First-principles data

Compound, Symmetry, Case, Functional, Remark, Result
gaseous PdCp, -, name: (cyclopentadienyl)palladium, G0W0@ωB97X-D3(BJ)//ωB97X-D3(BJ), not checked against measurements; a structure keeps a stray imaginary mode, "negative of the energy of occupied level 1 relative to vacuum, counted from the highest, degenerate levels grouped 6.8 eV; negative of the energy of occupied level 2 relative to vacuum, counted from the highest, degenerate levels grouped 7.1 eV; negative of the energy of occupied level 3 relative to vacuum, counted from the highest, degenerate levels grouped 7.2 eV; negative of the energy of occupied level 4 relative to vacuum, counted from the highest, degenerate levels grouped 8.7 eV; negative of the energy of occupied level 5 relative to vacuum, counted from the highest, degenerate levels grouped 9.0 eV; negative of the energy of occupied level 6 relative to vacuum, counted from the highest, degenerate levels grouped 9.2 eV"
a-InGaZnO₄ obtained at a quenching rate of 270 K ps⁻¹, -, "O atom (neighbours Ga at 1.86 Å (which has 4 O), In at 2.25 Å (6 O), In at 2.32 Å (6 O)), defect-free melt-quenched model 5, after rearrangement to a lower-energy configuration, 1 eV broadening, energies calibrated against the measured peak of ZnO", r²SCAN with a full core hole, such values missed their lab check; a learned potential made the glass, "E_onset (O K-edge, σ = 0.25 Mb) 531.66 eV; center of gravity of the O K-edge absorption from 528 to 548 eV 537.66 eV; position of the 1st of 3 absorption peaks at the O K edge 533.4 eV; E_peak (O K-edge XAS, 2nd of 3 peaks) 536.0 eV; oxygen K-edge NEXAFS peak position (3rd peak out of 3) 539.4 eV"
gaseous TeCl(NEt2), -, name: chloro(diethylamido)tellurium, B2GP-PLYP-D3(BJ)//ωB97X-D3(BJ), not checked against measurements, vertical ionization potential 8.04 eV; EA (vertical) 0.15 eV; adiabatic electron affinity Eea 1.48 eV; vertical detachment energy of the anion 2.78 eV
bare Si(100) in the p(2×2) buckled-dimer reconstruction, -, "surface Si atom (bonded to 3 Si, and to N of the adsorbate; 0.5 Å below the adsorbate-free surface's top heavy atom) beside intact adsorbed EtNH2, adsorbed at an areal density of 0.85/nm²", PBEsol ΔSCF on r²SCAN+rVV10 geometries, -, "Si 2p3/2 BE (vs. E_vac of the adsorbate-free surface, one-point calibration to experiment) 105.01 eV; Si 2p3/2 BE shift from the substrate signal 0.67 eV"
tetragonal O₂Zr, "P4₂/nmc, No. 137", "tetragonal phase, tensile loading in the [100] direction, all other stress components relaxed", r2SCAN meta-GGA, past the first instability in r2SCAN, deformation energy ΔE at 2.5% strain in tension 5.0 meV atom⁻¹; deformation energy ΔE at 5% strain in tension 18.8 meV atom⁻¹; deformation energy ΔE at 7.5% strain in tension 40.2 meV atom⁻¹; deformation energy ΔE at 10% strain in tension 67.6 meV atom⁻¹; deformation energy ΔE at 12.5% strain in tension 99.4 meV atom⁻¹; deformation energy ΔE at 15% strain in tension 134.0 meV atom⁻¹
low-cristobalite SiO₂(101) carrying 4.9 single (Q³) SiOH groups per 100 Å², -, "reaction O-H* + SiH3Cl → O-SiH3* + HCl (first ligand exchange), simulation box cross-sectional area: 1.63 nm2", rev-vdW-DF2//r²SCAN+rVV10, not checked against measurements, "reactant adsorption energy (negative if bound) -0.36 eV; net energy change from isolated reactants to isolated products 0.00 eV; reaction energy from separated reactants to separated products at the most favorable site found -0.12 eV; energy of the adsorbed products relative to the separated reactants, prior to desorption -0.30 eV; energy change on desorption of the product molecule (adsorbed → gas) 0.30 eV"
gaseous NbMe3, -, name: trimethylniobium, binary-encounter-Bethe (BEB) theory on G0W0 levels//ωB97X-D3(BJ), not checked against measurements, σ_max (total electron-impact ionization) 17.0 Å²; peak position of the electron-impact ionization cross section 66 eV
perovskite cell of 8 KTaO₃ units with 2 of its tantalum atoms replaced by niobium, -, "one stress-free quasi-random supercell, space group: P4mm, pseudocubic axes: a ≤ b ≤ c, single domain, temperature: 0 K, strain: fixed", DFT-LDA, "the same calculation in r2SCAN+rVV10 missed its lab check; functionals disagree on how polar it is; the cell is polar, so this may be a frozen ferroelectric's response; the soft mode is very sensitive to the pseudopotentials", b-axis large-signal dielectric constant κ for a ±1 MV/cm field swing 159; ΔPb from 0 to 1 MV/cm (E ∥ b) 13.99 μC/cm2; b-axis energy storage density (ESD) at 1 MV/cm 4.68 J/cm³
amorphous In-Ga oxide (In:Ga = 1:5), -, "O atom (bonded to 1 In and 2 Ga; 2.33 Å from the defect) at an O vacancy (charge +2; the missing O was bonded to 2 In and 2 Ga; nearest metals Ga at 1.7 Å, Ga at 2.2 Å, In at 2.5 Å, In at 2.9 Å and Ga at 3.1 Å)", LAK on r²SCAN geometries, such values missed their lab check; a learned potential made the glass; includes a lasting rearrangement of the glass, oxygen-17 quadrupolar coupling C_Q 5.26 MHz
gas-phase protolysis Pt(MeCp)(CH3)3 + CH3SH → Pt(CH3S)(MeCp)(CH3)2 + CH4, -, -, transition-state theory with Eckart tunneling on PBE0-D3(BJ)//ωB97X-D3(BJ), the same calculation in ωB97M-V missed its lab check on rates, base-10 logarithm of the limiting high-pressure rate constant k∞ in cm³ molecule⁻¹ s⁻¹ at 100 °C -30.6; base-10 logarithm of the limiting high-pressure rate constant k∞ in cm³ molecule⁻¹ s⁻¹ at 200 °C -27.3; base-10 logarithm of the limiting high-pressure rate constant k∞ in cm³ molecule⁻¹ s⁻¹ at 300 °C -25.1; base-10 logarithm of the limiting high-pressure rate constant k∞ in cm³ molecule⁻¹ s⁻¹ at 400 °C -23.5
amorphous Ga2O3, -, "Ga atom (bonded to 4 O; 2.60 Å from the defect) at interstitial H (charge -1; as H on metal; nearest metals Ga at 1.5 Å, Ga at 2.6 Å, Ga at 3.4 Å, Ga at 3.4 Å and Ga at 3.5 Å)", HSE06 on r²SCAN geometries, such values missed their lab check; a learned potential made the glass; usually not the lowest form at this charge, ⁷¹Ga quadrupolar coupling constant C_Q -20.4 MHz
W substituting for Ru at the Σ7 (321)[-111] symmetric tilt grain boundary in CsCl-type RuAl, -, "substituting for Ru 2.2 Å from the boundary plane, one solute atom per 1.00 nm²", r2SCAN meta-GGA, not checked against measurements, impurity segregation energy with respect to a substitutional lattice site in bulk RuAl (negative if bound) -0.40 eV
zinc-blende GaP, -, "Mg–Mg defect pair (Mg_Ga–Mg_Ga), charge -1, spin 1/2, about C2v symmetry, nucleus: Ga with 4 P at 2.33 to 2.37 Å, 4.47 Å from the atom with the most spin, mean of 4 alike", DD-PBE0 on HSE06 geometries, probably depends on the cell's size; the isotropic part lacks core polarization, gallium-69 contact hyperfine constant -16.3 MHz; dipolar hyperfine coupling T(⁶⁹Ga) (A∥ = A_iso + 2T) -0.55 MHz
C–C bond cleavage (C2* → 2 C*) on the Si-terminated (110) surface of Mo₅Si₃, -, -, RPBE//rev-vdW-DF2, -, activation barrier relative to the adsorbed reactant 1.79 eV
tetragonal AlGaSb₂, "P4̄m2, No. 115", "C in an interstitial position (Cᵢ), ordered alloy", r²SCAN+rVV10, -, "nearest-neighbour C–Al distance, charge state 0 1.93 Å; nearest-neighbour C–Ga distance, charge state -1 2.00 Å; nearest-neighbour C–Ga distance, charge state -2 1.97 Å"
amorphous Ga-Zn oxide (Ga:Zn = 1:5), -, "Zn atom (bonded to 4 O; 3.72 Å from the defect) at an O vacancy (charge 0; the missing O was bonded to 1 Ga and 2 Zn; nearest metals Zn at 1.6 Å, Zn at 1.6 Å, Ga at 2.4 Å, Zn at 2.7 Å and Zn at 2.8 Å)", r2SCAN meta-GGA, not checked against measurements; a learned potential made the glass; with the core hole its sign may differ, "initial-state Zn 1s binding energy relative to the average for zinc in the defect-free film -0.04 eV; Zn 1s binding energy shift in the initial-state approximation, relative to the same atom without the defect -0.07 eV"
β-N₄Si₃, -, "Hf–P defect pair (Hf_Si–P_Si), lowest-energy configuration for each charge state", HSE06 hybrid DFT, its two charges lie on unlike sites or axes; not checked against measurements, (-/3-) defect level above the top of the valence band 4.63 eV; pressure coefficient of the (-1/-3) transition level relative to the valence band maximum 7 meV/GPa; pressure coefficient of the depth of the (-1/-3) charge transition level below the conduction band edge 7 meV/GPa
wurtzite AlN, -, "Pd substituting for Al (Pd_Al), defect charge -3, concentration 1e20 cm⁻³, carrier-phonon scattering not included", HSE06 (partly with r²SCAN force constants) + T-matrix and Boltzmann transport, "the same calculation in r2SCAN missed its lab check on dopants that give free carriers; the defect's scattering is probably a little low; from a small supercell, whose images affect the defect strongly; rough, as an atom is too loosely held to be harmonic", average phonon-defect scattering rate at 2 THz due to force-constant changes only 1.7 ns⁻¹; average phonon-defect scattering rate at 3 THz due to force-constant changes only 87 ns⁻¹; average phonon-defect scattering rate at 4 THz due to force-constant changes only 18 ns⁻¹; average phonon-defect scattering rate at 6 THz due to force-constant changes only 190 ns⁻¹; average phonon-defect scattering rate at 8 THz due to force-constant changes only 190 ns⁻¹; average phonon-defect scattering rate at 12 THz due to force-constant changes only 180 ns⁻¹
few-layer WSe₂ (N = 6) with AbA BcB AbA CaC AbA BcB stacking, -, "stacking listed bottom to top, anions in uppercase", r²SCAN+rVV10, not checked against measurements, VBM at Γ relative to the vacuum level above -5.097 eV; layer-projected weight of the valence band maximum (VBM) on layer 1 from the bottom 8 %; layer-projected weight of the valence band maximum (VBM) on layer 2 from the bottom 33 %; layer-projected weight of the valence band maximum (VBM) on layer 3 from the bottom 32 %; layer-projected weight of the valence band maximum (VBM) on layer 4 from the bottom 17 %; layer-projected weight of the valence band maximum (VBM) on layer 5 from the bottom 9 %
a single Fe adatom on bare NiAl(110), -, -, transition-state theory on RPBE with r²SCAN+rVV10's prefactor, the same calculation in r2SCAN+rVV10 missed its lab check on barriers, "rate constant k_hop(25 °C) per path, second easiest direction 130000 s⁻¹; rate constant k_hop(100 °C) per path, second easiest direction 3.9e+06 s⁻¹; rate constant k_hop(250 °C) per path, second easiest direction 1.9e+08 s⁻¹; rate constant k_hop(400 °C) per path, second easiest direction 1.6e+09 s⁻¹"
Ga on Al's site near the interface of amorphous Al2O3 on amorphous InGaZnO4, -, "2.0 Å into the amorphous Al2O3 from interface 2, at a site bonded to 4 O", HISS, one site in one model; shallow levels aren't counted, lowest-formation-energy charge state across the whole amorphous InGaZnO₄ band gap 0.00 e
polar Pca2₁ phase of HfO₂ with 6.25 cat.% Ca and compensating vacancies on 3.12% of O sites, -, "(111)-oriented film at +2% biaxial strain, single Hf₃₀Ca₂O₆₂ special quasirandom structure, lowest unconstrained polarization-switching path found for 32 formula units", HSE06 on r²SCAN+rVV10 geometries, not checked against measurements; the path passes a structure below both polar states, energy barrier for polarization reversal 29.1 meV per formula unit
amorphous As2Se3, -, "one H2O molecule, at one cell's lowest site, centred 2.77 Å from the nearest atom of the undisturbed glass, closest contact H to Se 2.38 Å", PBE0-D3(BJ) on r²SCAN+rVV10 geometries, not checked against measurements; a learned potential made the glass, "E_sol (vs. free gas, < 0 if bound) -0.56 eV"
nitrided 4H-SiC/SiO₂ stack with (0001) and (000-1) interfaces, -, C atom (bonded to 2 H at 1.08 to 1.10 Å and 2 Si at 1.94 to 1.98 Å; bonded to the added H; 0.7 Å into the amorphous SiO2 from the interface at the Si face (0001) of 4H-SiC) at interstitial H (charge 0; spin moment 1 μB; 1.1 Å into the amorphous SiO2 from the interface at the Si face (0001) of 4H-SiC) in a stack, PBEsol ΔSCF on HSE06 geometries, atoms' shifts narrowly missed their lab check; one small model of the interface; includes this model's interface dipole, "ΔE_init(C 1s) relative to the mean binding energy inside defect-free 4H-SiC -0.28 eV; total minus initial-state C 1s core-level shift, both referenced to the mean line inside defect-free 4H-SiC 0.31 eV"
"atomic Cr on a single PtSe₂ sheet (1T polytype, isolated adatom)", -, -, r²SCAN+rVV10, -, shortest adatom–Se bond length at the saddle point of the hop with the lowest activation energy 2.49 Å; height above the topmost atom of the clean surface at the saddle point of the lowest-barrier hop 1.70 Å; Bader charge at the saddle point for the most favorable hop 0.69 e; adatom spin moment magnitude (Hirshfeld) at the lowest-barrier hopping saddle point 4.70 μB
fluorine-terminated m-HfO₂(1̄11) with a F surface density of 18.3 nm⁻², -, "reaction Hf(acnac)3* + F* → Hf vacancy + HfF(acnac)3(g) (acnac = 4-iminopent-2-en-2-olate) at a top Hf atom (originally bonded to 6 F; already out on the surface, 6.3 Å from its lattice site), on a reconstructed surface, cell area 1.31 nm²", HSE06-D3(BJ)//r²SCAN+rVV10, "not checked against measurements; crowded by its periodic images; includes a rearrangement of the surface; the surface has many rebuilt forms, and lower ones may exist; the surface is metastable, as it has a lower form", energy cost of releasing the etch product from the surface into the gas phase 4.02 eV
clean W(110), -, "band of the symmetric W-O stretch of O bonded to C and two W (mixed with the Mo-C stretch of C bonded to Mo and O; 2 modes per cell) at the reacting site after the step Mo(CO)6 → Mo(CO)5* + CO*, computational cell 1.1 nm² in area", DFT (PBEsol), not checked against measurements; the product may have lower forms, infrared band strength per cell for out-of-plane polarisation 0.5 km/mol
the reaction SiF2I* → SiF2* + I* on Si-terminated HfSi(210) (axes b < c < a), -, -, optB88-vdW//rev-vdW-DF2, not checked against measurements, reaction energy with each species adsorbed separately 0.02 eV
cubic RuSi, "Pm3̄m, No. 221", "compressed along the [100] axis, cell otherwise free to relax", r2SCAN meta-GGA, past the first instability in r2SCAN, lateral strain normal to both the load axis and [010] at 12% axial compression 3.3 %; lateral strain normal to both the load axis and [010] at 14% axial compression 4.1 %; lateral strain normal to both the load axis and [010] at 16% axial compression 5.9 %; lateral strain normal to both the load axis and [010] at 17% axial compression 7.1 %; lateral strain normal to both the load axis and [010] at 18% axial compression 8.4 %
diffusion of the interstitial F along the Σ5 (210)[001] symmetric tilt grain boundary in L12 Al3Sc, -, -, RPBE, not checked against measurements; some host atoms leave their sites in the lowest form, "activation energy for migration along [001] 0.45 eV; activation energy for migration along [12̄0] 0.71 eV; lowest activation energy for migration along the boundary minus that in the bulk -0.05 eV; migration barrier in the easiest direction minus the bulk's, plus the segregation energy -1.10 eV"
tetragonal N₃Nb₄, "I4/mmm, No. 139", interstitial In (Inᵢ) diffusion, r2SCAN meta-GGA, -, Bader charge on In in the most stable configuration -0.51 e; magnetic moment of the indium atom in the minimum-energy configuration 0 μB; ΔV_rel (ground state) 20.4 Å3; closest In-Nb contact in the lowest-energy structure 2.49 Å; closest In-N contact in the lowest-energy structure 3.04 Å
gaseous BMe2(NiPr2)⁺, -, "doublet, cation of: (diisopropylamino)dimethylborane", ωB97X-D3(BJ), -, Hirshfeld charge of the boron atom 0.24 e; Hirshfeld partial charge on each Me ligand 0.03 e; Hirshfeld charge on the diisopropylamide ligand 0.69 e; B Hirshfeld spin population 0.03; Hirshfeld spin population of each methyl group bound to the central atom 0.04; Hirshfeld-partitioned spin on the diisopropylamido ligand 0.89